* AgSb (P4/mmm): LDA electronic density of states near the Fermi level (within about 0.4 eV) 0.386 states/eV per atom
* Ta4C3 (R3m), neutral C vacancy (site 1 of 3), 28-atom cell: PBE electronic density of states near the Fermi level (within about 0.4 eV) 0.411 states/eV per atom
* body-centered cubic molybdenum, manganese on a lattice site (Mn_Mo), site fraction 1/32: PBEsol electronic density of states near the Fermi level (within about 0.4 eV) 0.701 states/eV per atom, spin polarisation near the Fermi level 6.75 %, total magnetic moment per cell 2.839 Bohr magnetons, highest spin moment of any atom 2.537 Bohr magnetons
* NbW2S6, neutral sulfur monovacancy (V_S) (next to 1 Nb and 2 W) in a sheet, 27-atom host supercell: r2SCAN electronic density of states near the Fermi level (within about 0.4 eV) 0.236 states/eV per atom
* Be2Ir4GaAl (R-3m), neutral Be vacancy, 32-atom cell: PBEsol electronic density of states near the Fermi level (within about 0.4 eV) 0.454 states/eV per atom
* milotaite (PdSbSe): r2SCAN+rVV10 electronic density of states near the Fermi level (within about 0.4 eV) 0.383 states/eV per atom
* Na4ZnHg3As4 (I-42m): r2SCAN (remark: doubtful) electronic density of states near the Fermi level (within about 0.4 eV) 0.091 states/eV per atom
* Li3Zn (Fm-3m): PW91 electronic density of states near the Fermi level (within about 0.4 eV) 0.429 states/eV per atom
* HfMoN2 (P-6m2), neutral nitrogen monovacancy (V_N), 36-atom host supercell: revPBE electronic density of states near the Fermi level (within about 0.4 eV) 0.476 states/eV per atom
* BaAl2P2 (P63/mmc), phosphorus-site germanium (Ge_P), site fraction 1/12: PBE electronic density of states near the Fermi level (within about 0.4 eV) 0.154 states/eV per atom
* TiTaAl2 (Pmmm), Nb substituting for Ta, 1 in 8: PBE electronic density of states near the Fermi level (within about 0.4 eV) 0.635 states/eV per atom
* NbWSe4, niobium-site bismuth (Bi_Nb) in a sheet, 25% Bi substitution: r2SCAN+rVV10 electronic density of states near the Fermi level (within about 0.4 eV) 0.285 states/eV per atom
* Sn2Si3Ge5 (Cm): r2SCAN electronic density of states near the Fermi level (within about 0.4 eV) 0.058 states/eV per atom
* PdNiZn2 (Pmmm), palladium-site gold (Au_Pd), site fraction 1/8: r2SCAN electronic density of states near the Fermi level (within about 0.4 eV) 0.307 states/eV per atom
* Ti2Ru3RhAl2 (P4/mmm), rhodium-site manganese (Mn_Rh), site fraction 1/4: r2SCAN+rVV10 electronic density of states near the Fermi level (within about 0.4 eV) 0.422 states/eV per atom
* MoNbS4 (P-6m2), neutral sulfur monovacancy (V_S) (next to 3 Nb), 24-atom host supercell: LDA electronic density of states near the Fermi level (within about 0.4 eV) 0.280 states/eV per atom
* L21 VFe2Sn, tin-site antimony (Sb_Sn), 25% Sb substitution: RPBE (remark: not the ground state; doubtful) electronic density of states near the Fermi level (within about 0.4 eV) 0.995 states/eV per atom, spin polarisation near the Fermi level 14.61 %, total magnetic moment per cell 6.279 Bohr magnetons, highest spin moment of any atom 1.217 Bohr magnetons
* Nb2W3Mo2 (R3m), neutral W-on-Mo antisite (next to 4 Nb and 4 W), 28-atom cell: PBE electronic density of states near the Fermi level (within about 0.4 eV) 0.462 states/eV per atom
* SrPd2As2 (I4/mmm), neutral palladium monovacancy (V_Pd), 25-atom host supercell: PBE electronic density of states near the Fermi level (within about 0.4 eV) 0.469 states/eV per atom
* TiNbAlC (P-3m1), Hf substituting for Nb, 1 in 8: r2SCAN electronic density of states near the Fermi level (within about 0.4 eV) 0.326 states/eV per atom
* Ge7C (P-43m): LDA electronic density of states near the Fermi level (within about 0.4 eV) 0.114 states/eV per atom, Hill shear modulus 53.24 GPa, VRH Young's modulus 133.2 GPa, frequency of the highest optical mode at Γ in the computed cell 515.3 cm-1, mixing energy relative to C and Ge in the Fd-3m structure 307.9 meV per atom, Poisson's ratio (Voigt–Reuss–Hill average) 0.251
* Cr2TaNbSe8 (Pm): LDA electronic density of states near the Fermi level (within about 0.4 eV) 0.473 states/eV per atom, spin polarisation near the Fermi level 12.98 %, highest spin moment of any atom 2.312 Bohr magnetons
* Mg6CuSb (Amm2), neutral copper-on-antimony antisite defect (Cu_Sb), 32-atom host supercell: r2SCAN electronic density of states near the Fermi level (within about 0.4 eV) 0.339 states/eV per atom
* In2PSb (R3m), indium-site cadmium (Cd_In) (next to 1 P and 3 Sb), 12.5% Cd substitution: PBE electronic density of states near the Fermi level (within about 0.4 eV) 0.178 states/eV per atom